Relaxed structures from a DFT study of In on Si's site next to Pt on Si's site in Si (Fd-3m)

They can include metastable forms and reference structures, such as a clean host or a free molecule. Learned potentials proposed many of the starting structures, and made any amorphous part.

A periodic cell (InPtSi254, charge -1), relaxed in DD-r2SCAN (8.5% exact exchange):
256
Lattice="-10.8755 10.8755 10.8755 10.8755 -10.8755 10.8755 10.8755 10.8755 -10.8755" pbc="T T T"
Si 9.546 9.528 -9.504
Si 8.169 10.878 -8.154
Si 10.885 8.154 -8.127
Si 14.949 6.795 -6.791
Si 6.803 9.52 -6.799
Si 12.188 9.445 -6.665
Si 16.311 5.434 -5.436
Si 13.577 8.092 -5.376
Si 8.159 8.157 -5.437
Si 10.851 10.858 -5.394
Si 14.954 4.073 -4.073
Si 6.795 6.803 -4.085
Si 6.803 12.239 -4.081
Si 12.225 6.747 -4.036
Si 9.49 9.517 -4.047
Si 5.439 8.193 -2.751
Si 5.436 2.72 -2.722
Si 10.871 2.714 -2.714
Si 16.311 2.715 -2.715
Si 8.158 5.44 -2.726
Si 13.593 5.404 -2.686
Si 10.871 8.15 -2.71
Si 8.142 10.88 -2.701
Si 5.44 13.595 -2.723
Si 4.073 1.365 -1.362
Si 9.508 1.361 -1.357
Si 14.952 1.355 -1.353
Si 6.797 4.087 -1.371
Si 17.671 4.072 -1.353
Si 4.075 6.85 -1.41
Si 9.512 6.796 -1.354
Si 6.786 9.525 -1.352
Si 4.075 12.239 -1.364
Si 4.079 17.666 -1.366
Si 12.23 4.057 -1.339
Si 14.95 6.746 -1.306
Si 12.227 9.508 -1.343
Si 2.701 2.781 -0.064
Si 5.447 5.514 -0.076
Si 0.009 0.029 -0.003
Si 10.856 -0.003 0.009
Si 16.317 -0.001 0.004
Si 8.144 2.724 0.004
Si 13.589 2.703 0.017
Si 10.873 5.435 0.005
Si 16.314 5.406 0.036
Si 13.593 8.148 0.012
Si 2.718 8.169 -0.009
Si 8.156 8.167 0
Si 0.004 10.879 0.007
Si 5.429 10.881 0.004
Si 2.714 13.597 -0.005
Si 0.008 16.325 0.007
Si 4.056 4.198 1.232
Si 1.313 1.492 1.288
Si 9.476 -1.343 1.376
Si 6.749 1.399 1.37
Si 12.221 1.352 1.368
Si 17.679 1.357 1.363
Si 9.509 4.082 1.36
Si 14.949 4.057 1.383
Si 1.351 6.813 1.352
Si 6.799 6.81 1.352
Si 12.231 6.793 1.368
Si -1.361 9.52 1.365
Si 4.076 9.52 1.361
Si 9.515 9.521 1.364
Si 1.363 12.237 1.363
Si 6.802 12.237 1.354
Si -1.356 14.959 1.361
Si 4.078 14.954 1.354
Si 1.372 17.687 1.369
Si 5.347 2.886 2.601
Si 10.856 -2.71 2.716
Si 16.317 -2.715 2.718
Si 8.096 0.019 2.739
Si 13.589 -0.003 2.716
Si 10.859 2.716 2.724
Si 16.318 2.709 2.73
Si -0.024 2.762 2.702
Si 13.589 5.431 2.727
Si 2.718 5.457 2.697
Si 8.165 5.457 2.717
Si -0.001 8.163 2.72
Si 5.438 8.161 2.718
Si 10.879 8.164 2.722
Si -2.722 10.878 2.721
Si 2.72 10.878 2.72
Si 8.154 10.877 2.721
Si 0 13.596 2.72
Si 5.439 13.595 2.713
Si -2.724 16.309 2.722
Si 2.722 16.311 2.72
In 2.782 0.076 2.796
Si 6.778 4.098 4.037
Si 9.508 -4.077 4.08
Si 14.952 -4.072 4.074
Si 12.221 -1.351 4.071
Si 6.749 -1.35 4.119
Si -1.337 1.357 4.076
Si 9.487 1.362 4.081
Si 14.95 1.357 4.076
Si 1.413 4.041 4.057
Si -4.073 4.076 4.083
Si 12.222 4.076 4.083
Si -1.341 6.784 4.079
Si 4.079 6.799 4.074
Si 9.521 6.809 4.078
Si 14.951 6.793 4.083
Si -4.073 9.51 4.08
Si 1.365 9.517 4.078
Si 6.796 9.518 4.082
Si -1.359 12.235 4.078
Si 4.08 12.236 4.077
Si 1.36 14.952 4.079
Si 6.796 14.952 4.075
Si -1.364 17.663 4.078
Pt 4.48 1.502 4.221
Si 10.871 -5.433 5.433
Si 16.311 -5.434 5.434
Si 8.144 -2.715 5.443
Si 13.589 -2.702 5.422
Si 10.859 0.005 5.435
Si 16.318 0.011 5.428
Si 2.832 2.637 5.356
Si -2.703 2.714 5.433
Si 8.1 2.705 5.424
Si 13.588 2.716 5.435
Si -5.436 5.434 5.439
Si 0.038 5.412 5.423
Si 5.446 5.443 5.429
Si 10.859 5.433 5.443
Si -2.706 8.147 5.436
Si 2.724 8.157 5.437
Si 8.16 8.161 5.442
Si 13.59 8.151 5.441
Si -5.437 10.869 5.439
Si 0.008 10.876 5.432
Si 5.433 10.876 5.439
Si -2.724 13.591 5.437
Si 2.719 13.594 5.439
Si 8.151 13.593 5.434
Si -0.006 16.302 5.442
Si 5.347 -0.118 5.605
Si 14.954 -6.792 6.792
Si 6.797 -4.09 6.806
Si 12.23 -4.058 6.776
Si 9.509 -1.359 6.801
Si 14.949 -1.336 6.776
Si 1.413 1.338 6.759
Si 6.778 1.318 6.817
Si 12.222 1.364 6.795
Si -1.335 4.07 6.789
Si 4.101 4.052 6.771
Si 9.481 4.065 6.784
Si 14.951 4.074 6.793
Si -4.071 6.792 6.796
Si 1.369 6.787 6.792
Si 6.796 6.8 6.797
Si 12.226 6.793 6.801
Si -6.797 9.51 6.797
Si -1.344 9.512 6.786
Si 4.077 9.516 6.803
Si 9.52 9.518 6.803
Si -4.079 12.232 6.796
Si 1.359 12.234 6.8
Si 6.792 12.234 6.796
Si -1.364 14.946 6.796
Si 4.056 -1.487 6.917
Si 13.593 -5.405 8.123
Si 13.589 0.008 8.15
Si 0.038 2.704 8.131
Si -2.704 5.431 8.15
Si 2.733 5.419 8.138
Si -2.699 10.873 8.137
Si 8.158 -5.445 8.159
Si 5.447 -2.795 8.233
Si 10.873 -2.714 8.154
Si 2.718 -0.022 8.176
Si 8.165 -0.002 8.176
Si 5.446 2.71 8.162
Si 10.859 2.724 8.152
Si 8.153 5.44 8.159
Si 13.594 5.433 8.152
Si 0.007 8.149 8.153
Si -5.431 8.154 8.155
Si 5.442 8.159 8.161
Si 10.883 8.164 8.169
Si -8.153 10.877 8.155
Si 2.714 10.874 8.163
Si 8.152 10.878 8.152
Si 12.225 -6.755 9.466
Si 9.512 -4.073 9.515
Si 6.799 -1.367 9.529
Si 12.231 -1.351 9.513
Si -1.341 1.36 9.503
Si 4.079 1.355 9.518
Si 9.521 1.359 9.528
Si -4.071 4.077 9.511
Si 1.369 4.073 9.506
Si 6.796 4.077 9.519
Si 12.226 4.082 9.512
Si -1.357 6.797 9.516
Si 4.08 6.789 9.508
Si 9.518 6.799 9.518
Si -9.504 9.526 9.53
Si -4.054 9.522 9.49
Si 1.35 9.515 9.522
Si 6.804 9.517 9.522
Si 9.511 12.234 9.507
Si -5.401 10.882 10.842
Si 8.159 -8.157 10.877
Si 10.871 -5.429 10.869
Si 8.156 -2.719 10.886
Si -0.001 0.001 10.882
Si 5.438 -0.001 10.88
Si -2.706 2.717 10.866
Si 2.724 2.718 10.876
Si 8.16 2.723 10.88
Si -5.431 5.436 10.873
Si 0.007 5.433 10.868
Si 5.442 5.442 10.878
Si -8.132 8.161 10.88
Si -2.723 8.156 10.875
Si 2.717 8.151 10.87
Si 8.175 8.167 10.886
Si 9.49 -6.766 12.236
Si 6.786 -4.071 12.244
Si 4.076 -1.358 12.239
Si 1.365 1.359 12.236
Si 6.796 1.363 12.237
Si -1.344 4.067 12.231
Si 4.077 4.084 12.235
Si -4.054 6.771 12.242
Si 1.35 6.803 12.234
Si 6.804 6.803 12.236
Si -6.666 9.458 12.177
Si 4.077 9.513 12.232
Si 8.142 -5.42 13.599
Si 5.429 -2.715 13.6
Si 2.72 0.001 13.597
Si 0.008 2.713 13.596
Si 5.433 2.72 13.595
Si -2.699 5.418 13.592
Si 2.714 5.444 13.593
Si -5.401 8.123 13.601
Si 1.363 -1.357 14.956
Si -1.359 1.359 14.955
Si 4.08 1.358 14.955
Si 1.359 4.081 14.953
Si 6.792 4.077 14.953
Si 0 0.001 16.315
Si 2.719 2.72 16.313
Si 1.36 1.36 17.672
Si -1.364 4.077 17.665
Si -0.006 2.723 19.021

A periodic cell (InPtSi254, charge +1), relaxed in r2SCAN:
256
Lattice="-10.8885 10.8885 10.8885 10.8885 -10.8885 10.8885 10.8885 10.8885 -10.8885" pbc="T T T"
Si 8.17 10.881 -8.158
Si 8.156 8.168 -5.445
Si 5.44 10.89 -5.442
Si 9.525 4.08 -4.075
Si 6.799 6.806 -4.083
Si 12.234 6.78 -4.057
Si 4.082 9.528 -4.082
Si 6.798 12.253 -4.08
Si 9.476 9.53 -4.04
Si 5.445 2.726 -2.727
Si 16.336 2.718 -2.717
Si 8.164 5.448 -2.725
Si 13.624 5.435 -2.712
Si 5.439 8.167 -2.72
Si 10.88 8.189 -2.717
Si 2.719 10.888 -2.72
Si 8.129 10.894 -2.687
Si 5.438 13.614 -2.719
Si 9.529 1.36 -1.362
Si 14.973 1.359 -1.358
Si 6.804 4.084 -1.361
Si 12.244 4.076 -1.353
Si 4.079 6.807 -1.362
Si 9.525 6.798 -1.357
Si 1.36 9.526 -1.36
Si 4.082 12.25 -1.358
Si 6.781 9.527 -1.339
Si 0.006 -0.007 0.006
Si 10.891 0.001 -0.001
Si 16.334 -0.001 0.003
Si 2.726 2.74 -0.017
Si 8.171 2.726 -0.003
Si 13.615 2.72 0.003
Si 0 5.441 0.003
Si 5.445 5.45 -0.003
Si 10.891 5.446 0.003
Si 2.719 8.166 0.001
Si 8.165 8.174 0.002
Si 5.428 10.89 0.016
Si 2.714 13.61 0
Si 1.37 1.378 1.344
Si 1.357 17.651 1.311
Si 9.53 -1.36 1.361
Si 14.971 -1.36 1.361
Si 6.81 1.365 1.358
Si 12.249 1.361 1.362
Si 17.699 1.357 1.366
Si -1.358 4.077 1.365
Si 4.085 4.09 1.358
Si 9.529 4.084 1.363
Si 14.973 4.081 1.364
Si 1.359 6.805 1.361
Si 6.807 6.806 1.361
Si 12.25 6.805 1.366
Si -1.362 9.527 1.361
Si 4.074 9.525 1.369
Si 9.526 9.528 1.365
Si 1.359 12.246 1.361
Si 6.803 12.249 1.365
Si 4.089 14.969 1.361
Si 2.873 0.101 2.621
Si -0.102 18.903 2.621
Si 5.447 -2.699 2.716
Si 10.889 -2.718 2.726
Si 8.172 0.005 2.717
Si 13.612 0.001 2.721
Si 0.006 2.717 2.73
Si 10.891 2.724 2.722
Si 16.334 2.72 2.724
Si 5.478 2.759 2.717
Si -2.721 5.441 2.723
Si 2.723 5.447 2.721
Si 13.611 5.443 2.724
Si 8.181 5.459 2.721
Si -0.003 8.164 2.721
Si 5.444 8.169 2.723
Si 10.89 8.17 2.724
Si 2.717 10.887 2.726
Si 8.164 10.889 2.726
Si -0.006 13.604 2.717
Si 5.441 13.609 2.727
Si 2.698 16.328 2.716
In 1.321 -1.323 4.045
Si 9.531 -4.083 4.085
Si 14.97 -4.084 4.083
Si 6.817 -1.36 4.083
Si 12.25 -1.359 4.081
Si 17.686 -1.361 4.083
Si -1.379 1.378 4.094
Si 4.124 1.411 4.081
Si 9.53 1.362 4.083
Si 14.971 1.362 4.083
Si 1.36 4.089 4.083
Si 6.825 4.106 4.084
Si 12.25 4.083 4.084
Si -1.363 6.805 4.083
Si 4.083 6.805 4.083
Si 9.534 6.813 4.086
Si -4.084 9.526 4.084
Si 1.358 9.526 4.081
Si 6.804 9.527 4.085
Si -1.363 12.246 4.083
Si 4.082 12.245 4.085
Si 1.359 14.958 4.083
Si -1.413 17.651 4.081
Si 10.889 -5.446 5.446
Si 8.171 -2.724 5.446
Si 13.609 -2.72 5.442
Si 5.447 0.007 5.422
Si 10.889 -0.003 5.441
Si -2.741 2.74 5.45
Si 2.72 2.731 5.443
Si 8.166 2.722 5.438
Si 13.61 2.721 5.443
Si -0.003 5.447 5.446
Si 5.445 5.448 5.444
Si 10.887 5.443 5.443
Si -2.722 8.166 5.443
Si 2.719 8.166 5.442
Si 8.166 8.168 5.445
Si -5.444 10.888 5.443
Si 0.002 10.887 5.441
Si 5.444 10.887 5.447
Si -2.724 13.61 5.437
Si 2.722 13.604 5.446
Si -0.008 16.328 5.422
Si 5.452 -5.453 5.459
Pt 2.83 -2.832 5.555
Si -0.102 0.101 5.597
Si 9.529 -6.807 6.808
Si 14.968 -6.804 6.804
Si 6.815 -4.085 6.807
Si 12.248 -4.079 6.802
Si 9.531 -1.362 6.806
Si 4.107 -1.347 6.831
Si 1.357 1.411 6.848
Si 6.807 1.362 6.813
Si 12.251 1.354 6.798
Si -1.365 4.09 6.809
Si 4.081 4.088 6.805
Si 9.526 4.08 6.805
Si 14.969 4.084 6.803
Si -4.085 6.807 6.803
Si 1.359 6.805 6.807
Si 6.803 6.808 6.805
Si 12.247 6.805 6.806
Si -6.806 9.528 6.806
Si -1.355 9.525 6.798
Si 4.078 9.528 6.802
Si 9.526 9.528 6.806
Si -4.081 12.25 6.805
Si 1.361 12.245 6.806
Si 6.806 12.247 6.808
Si 4.084 14.961 6.807
Si 10.888 -8.169 8.17
Si 8.17 -5.448 8.171
Si 13.61 -5.438 8.161
Si 5.452 -2.737 8.176
Si 10.889 -2.724 8.168
Si 2.698 0.007 8.171
Si 8.167 -0.004 8.165
Si 5.44 2.723 8.163
Si 10.885 2.707 8.152
Si -0.007 2.759 8.202
Si -2.727 5.45 8.169
Si 2.72 5.448 8.169
Si 8.162 5.442 8.161
Si 13.609 5.442 8.163
Si -5.443 8.167 8.163
Si -0.001 8.168 8.168
Si 5.437 8.166 8.161
Si 10.886 8.165 8.164
Si -8.166 10.89 8.164
Si -2.708 10.89 8.152
Si 2.723 10.887 8.168
Si 8.168 10.888 8.17
Si 0.003 13.609 8.165
Si 9.53 -9.531 9.534
Si 6.807 -6.808 9.531
Si 12.247 -6.795 9.517
Si 4.084 -4.085 9.539
Si 9.529 -4.085 9.53
Si 1.359 -1.361 9.541
Si 6.811 -1.357 9.535
Si -1.366 1.365 9.534
Si 4.089 1.362 9.531
Si 9.527 1.358 9.527
Si -4.085 4.084 9.528
Si 1.361 4.106 9.549
Si 6.804 4.083 9.527
Si 12.249 4.062 9.505
Si -6.807 6.806 9.523
Si -1.363 6.806 9.531
Si 4.081 6.808 9.527
Si 9.523 6.802 9.521
Si -4.063 9.527 9.505
Si 1.361 9.527 9.528
Si 6.794 9.529 9.517
Si -6.803 12.253 9.521
Si 8.169 -8.17 10.893
Si 5.447 -5.448 10.894
Si 2.722 -2.724 10.895
Si 8.167 -2.728 10.891
Si -0.006 0.005 10.896
Si 5.441 -0.004 10.891
Si 10.886 -0.003 10.887
Si -2.727 2.726 10.895
Si 2.714 2.722 10.89
Si 8.161 2.716 10.885
Si -5.449 5.448 10.888
Si 5.438 5.442 10.885
Si 10.881 5.409 10.852
Si -0.003 5.459 10.904
Si -8.169 8.168 10.88
Si -2.722 8.173 10.889
Si 2.722 8.168 10.89
Si 8.147 8.161 10.871
Si -5.41 10.894 10.852
Si 4.082 4.08 12.249
Si 9.523 4.077 12.246
Si -4.081 6.798 12.249
Si 6.798 6.802 12.247
Si -6.764 9.53 12.2
Si 9.509 9.517 12.233
Si 6.806 -4.085 12.253
Si 4.082 -1.362 12.255
Si 1.359 1.362 12.254
Si 6.803 1.358 12.251
Si -1.361 4.084 12.253
Si 1.362 6.813 12.258
Si 5.445 -2.724 13.612
Si 2.717 -0.003 13.613
Si 8.164 -0.003 13.61
Si -0.002 2.724 13.614
Si 5.428 2.707 13.609
Si -2.721 5.446 13.615
Si 2.719 5.443 13.611
Si 8.129 5.409 13.605
Si 5.44 8.165 13.609
Si 6.794 -6.795 14.971
Si 4.078 -4.079 14.972
Si 1.358 -1.359 14.974
Si -1.362 1.361 14.972
Si 4.074 1.354 14.975
Si -4.077 4.076 14.968
Si 1.36 4.083 14.973
Si 6.781 4.062 14.973
Si -6.782 6.781 14.959
Si 5.437 -5.438 16.333
Si 2.719 -2.72 16.333
Si -0.002 0.001 16.336
Si -2.721 2.72 16.339
Si 2.719 2.721 16.334
Si 5.439 5.442 16.332
Si 1.359 1.362 17.695
Si 1.36 -1.361 20.41

A periodic cell (InPtSi254, net moment 1 μB), relaxed in r2SCAN:
256
Lattice="-10.8885 10.8885 10.8885 10.8885 -10.8885 10.8885 10.8885 10.8885 -10.8885" pbc="T T T"
Si 8.149 8.155 -5.445
Si 14.963 4.093 -4.093
Si 6.794 6.798 -4.078
Si 9.541 9.505 -4.105
Si 6.808 12.246 -4.09
Si 4.084 14.974 -4.081
Si 12.107 6.716 -4.008
Si 5.44 2.72 -2.721
Si 16.327 2.731 -2.728
Si 8.159 5.439 -2.719
Si 13.591 5.432 -2.717
Si 5.439 8.166 -2.722
Si 10.846 8.156 -2.686
Si 8.176 10.885 -2.74
Si 5.447 13.608 -2.727
Si 2.724 16.337 -2.715
Si 4.081 1.362 -1.359
Si 14.97 1.365 -1.364
Si 6.799 4.081 -1.358
Si 4.08 6.807 -1.36
Si 1.36 9.526 -1.362
Si 6.81 9.524 -1.37
Si 4.086 12.236 -1.377
Si 1.364 14.972 -1.358
Si 12.247 4.069 -1.349
Si 9.494 6.803 -1.331
Si 0.005 -0.006 0.021
Si 5.444 0.007 0.004
Si 10.89 -0.002 0.003
Si 16.329 0.003 -0.003
Si 2.726 2.736 -0.008
Si 8.17 2.723 -0.001
Si 13.609 2.714 0.008
Si 5.443 5.45 0
Si 10.887 5.443 0.001
Si 2.72 8.167 0.001
Si 8.146 8.169 0.018
Si 0.002 10.886 0.003
Si 5.448 10.887 -0.008
Si 2.723 13.589 -0.021
Si 4.083 14.94 1.331
Si 4.084 -1.356 1.379
Si 14.969 -1.359 1.36
Si 1.371 1.377 1.363
Si 6.812 1.365 1.363
Si 12.25 1.356 1.367
Si 17.689 1.363 1.359
Si 4.086 4.091 1.361
Si 9.529 4.085 1.364
Si 14.97 4.087 1.356
Si 1.358 6.807 1.36
Si 6.794 6.809 1.374
Si 12.249 6.806 1.359
Si -1.357 9.527 1.367
Si 4.085 9.527 1.358
Si 9.527 9.529 1.36
Si 1.362 12.246 1.36
Si 6.809 12.246 1.356
Si 1.356 17.692 1.379
Si 16.327 -2.723 2.721
Si 8.17 0.001 2.723
Si 13.61 -0.002 2.726
Si 19.045 -0.003 2.717
Si 2.795 0.101 2.743
Si 0.002 2.731 2.717
Si 10.891 2.724 2.723
Si 16.33 2.726 2.719
Si 5.483 2.762 2.715
Si 2.722 5.449 2.721
Si 13.611 5.446 2.72
Si 8.181 5.462 2.722
Si 0.001 8.166 2.726
Si 5.438 8.17 2.73
Si 10.893 8.171 2.719
Si -2.724 10.885 2.723
Si 2.725 10.889 2.721
Si 8.169 10.888 2.722
Si -0.001 13.606 2.723
Si 5.447 13.606 2.717
Si 2.721 16.289 2.683
Si -0.102 18.982 2.743
Pt 1.235 -1.235 3.833
Si 14.968 -4.081 4.086
Si 6.811 -1.359 4.086
Si 12.248 -1.363 4.084
Si 17.688 -1.363 4.082
Si -1.354 1.354 4.065
Si 4.15 1.423 4.103
Si 9.532 1.365 4.083
Si 14.97 1.365 4.082
Si -4.081 4.081 4.079
Si 1.362 4.088 4.082
Si 6.831 4.111 4.088
Si 12.252 4.087 4.083
Si -1.365 6.806 4.082
Si 4.081 6.808 4.086
Si 9.537 6.817 4.086
Si 1.363 9.528 4.084
Si 6.807 9.53 4.085
Si -1.365 12.245 4.083
Si 4.087 12.248 4.082
Si 1.358 14.965 4.086
Si -1.424 17.627 4.102
Si 10.886 -5.447 5.446
In 2.704 -2.704 5.437
Si 8.17 -2.722 5.442
Si 13.608 -2.723 5.445
Si 0.024 -0.025 5.401
Si 10.888 0.001 5.444
Si 16.33 0 5.441
Si -2.718 2.717 5.44
Si 2.733 2.738 5.444
Si 8.195 2.749 5.445
Si 13.611 2.725 5.446
Si -5.442 5.442 5.445
Si 0 5.447 5.441
Si 5.449 5.452 5.445
Si 10.9 5.456 5.445
Si -2.726 8.166 5.446
Si 2.723 8.168 5.445
Si 8.169 8.171 5.446
Si -0.002 10.888 5.444
Si 5.447 10.89 5.446
Si -2.75 13.582 5.445
Si 2.721 13.606 5.442
Si 5.501 0.052 5.454
Si -0.053 16.275 5.453
Si 9.524 -6.806 6.809
Si 14.965 -6.808 6.807
Si 6.795 -4.075 6.795
Si 12.247 -4.083 6.804
Si 9.529 -1.36 6.805
Si 14.97 -1.364 6.8
Si 1.383 1.347 6.783
Si 6.848 1.4 6.812
Si 12.25 1.363 6.805
Si -1.358 4.08 6.798
Si 4.089 4.094 6.811
Si 9.545 4.101 6.808
Si -4.086 6.804 6.808
Si 1.363 6.807 6.8
Si 6.808 6.811 6.807
Si 12.255 6.811 6.811
Si -6.811 9.522 6.811
Si -1.363 9.526 6.805
Si 4.082 9.53 6.804
Si 9.528 9.53 6.811
Si -4.102 12.231 6.808
Si 1.359 12.247 6.805
Si 6.805 12.252 6.809
Si -1.4 14.929 6.812
Si 4.172 -1.219 6.881
Si 0.003 2.712 8.149
Si 10.885 -8.168 8.173
Si 8.157 -5.439 8.16
Si 13.608 -5.441 8.164
Si 5.456 -2.703 8.172
Si 10.887 -2.722 8.166
Si 2.732 0.042 8.203
Si 8.174 0.003 8.17
Si 13.608 -0.007 8.158
Si 5.449 2.729 8.17
Si 10.891 2.725 8.168
Si -2.72 5.441 8.161
Si 2.722 5.449 8.166
Si 8.168 5.448 8.167
Si -5.449 8.164 8.174
Si 0.007 8.168 8.158
Si 5.44 8.168 8.164
Si 10.889 8.169 8.172
Si -8.17 10.887 8.172
Si -2.726 10.886 8.168
Si 2.722 10.889 8.166
Si 8.167 10.892 8.173
Si -0.004 13.602 8.17
Si 9.531 -9.532 9.541
Si 6.802 -6.802 9.524
Si 12.246 -6.798 9.524
Si 4.073 -4.074 9.51
Si 9.523 -4.082 9.524
Si 1.363 -1.363 9.52
Si 6.819 -1.359 9.539
Si -1.355 1.355 9.515
Si 9.533 1.361 9.531
Si -4.081 4.081 9.523
Si 1.364 4.078 9.519
Si 6.807 4.089 9.531
Si -6.811 6.81 9.542
Si -1.348 6.802 9.511
Si 4.08 6.808 9.528
Si 9.526 6.807 9.53
Si -9.53 9.529 9.537
Si -4.084 9.524 9.53
Si 1.361 9.528 9.527
Si 6.798 9.53 9.524
Si -1.362 12.243 9.531
Si 4.085 1.394 9.558
Si 8.163 -8.164 10.889
Si 5.436 -5.437 10.876
Si 10.885 -5.441 10.886
Si 2.721 -2.721 10.885
Si 8.174 -2.721 10.897
Si 0.002 -0.003 10.883
Si 5.445 0.001 10.89
Si -2.719 2.718 10.88
Si 2.719 2.741 10.907
Si 8.164 2.718 10.887
Si -5.442 5.442 10.887
Si 0.001 5.439 10.881
Si 5.438 5.445 10.889
Si 10.881 5.444 10.892
Si -8.176 8.175 10.91
Si -2.701 8.165 10.868
Si 2.72 8.168 10.889
Si 8.152 8.162 10.881
Si 9.525 -6.801 12.248
Si 6.8 -4.082 12.244
Si 4.082 -1.361 12.247
Si 1.359 1.36 12.248
Si -1.358 4.079 12.244
Si -4.052 6.805 12.22
Si 1.361 6.802 12.246
Si 6.797 6.802 12.25
Si -1.359 9.525 12.248
Si 6.803 1.359 12.252
Si 4.079 4.094 12.262
Si 9.523 4.076 12.251
Si 9.511 9.517 12.251
Si 8.162 -5.442 13.607
Si 5.442 -2.723 13.608
Si 2.717 -0.005 13.608
Si 0 2.719 13.61
Si 5.426 2.707 13.61
Si -2.718 5.441 13.606
Si 2.717 5.45 13.618
Si 8.125 5.405 13.603
Si -5.401 8.167 13.571
Si -0.001 8.163 13.609
Si -6.726 6.726 14.83
Si 4.085 -4.085 14.971
Si 1.363 -1.364 14.973
Si 6.801 -1.364 14.972
Si -1.356 1.356 14.973
Si 4.071 1.35 14.974
Si -4.071 4.071 14.969
Si 1.358 4.081 14.973
Si 6.777 4.057 14.977
Si -1.36 6.801 14.971
Si 2.724 -2.725 16.334
Si 0.003 -0.004 16.335
Si 5.432 -0.012 16.334
Si -2.715 2.714 16.333
Si 2.717 2.719 16.335
Si -5.438 5.438 16.315
Si 5.436 5.439 16.334
Si 1.358 1.36 17.699
